Computed values

elementary step SiH2Cl2* → SiH2Cl* + Cl* on the Si-terminated (011) surface of IrSi (axes b < a < c) by RPBE//rev-vdW-DF2 (remark: not checked against measurements) => reaction energy at infinite separation of the adsorbed species -1.56 eV
single gas-phase pair of neutral Ti and As atoms, lowest-lying state found, measured from the free-atom dissociation limit by scalar-relativistic CCSD(T) (remark: not checked against measurements) => interaction energy at a separation of 0.6 Å 687.5 eV, interaction energy at a separation of 0.7 Å 415.6 eV, interaction energy at a separation of 0.8 Å 264.8 eV, interaction energy at a separation of 0.9 Å 170.5 eV, interaction energy at a separation of 1 Å 109.3 eV, interaction energy at a separation of 1.1 Å 69.61 eV
orthorhombic Si2N2O (#36), vacancy–hydrogen complex (V_O–H_i), lowest-energy configuration for each charge state by HSE06 hybrid DFT (remark: the supercell may bias an open shell's anisotropy; not checked against measurements) => variation in defect formation energy with Fermi level at the top of the valence band, charge state -2, isotropic volume change of -1.5% 22 meV, variation in defect formation energy with Fermi level at the top of the valence band, charge state -2, isotropic volume change of +1.5% 0 meV, change in defect formation energy at -2% biaxial strain in the (001) plane for charge state -2, with the Fermi level at the VBM -25 meV, change in defect formation energy at +2% biaxial strain in the (001) plane for charge state -2, with the Fermi level at the VBM 23 meV, change in defect formation energy at -1% strain under uniaxial stress along [100], charge state -2, Fermi level at the VBM -36 meV, change in defect formation energy at +1% strain under uniaxial stress along [100], charge state -2, Fermi level at the VBM 21 meV
product-side complex on the gas-phase ligand-exchange pathway from Ga(C2H5)3 + SiH2Cl2 to Ga(C2H5)2Cl + SiH2ClCH2CH3, 2S+1 = 1 by PW6B95-D3(BJ)//ωB97X-D3(BJ) (remark: not checked against measurements) => ΔH(298 K) relative to separated reactants -112.3 kJ/mol